* Mn2FeNi in Cmmm: DFT (r2SCAN) N(E) within ~0.4 eV of EF 1.253 states/eV per atom, spin polarization near the Fermi level 6.50 %, highest spin magnetic moment among all atomic sites 2.885 μB
* HfZrTeSe in No. 6, (1+1) SL: vdW-DF-cx N(E) within ~0.4 eV of EF 0.397 states/eV per atom
* SnPbTe2 in P-3m1, 1 + 1 superlattice: DFT (LDA) N(E) within ~0.4 eV of EF 0.190 states/eV per atom
* TaVSi4 in No. 129, (2+2) SL: DFT-PBEsol N(E) within ~0.4 eV of EF 0.366 states/eV per atom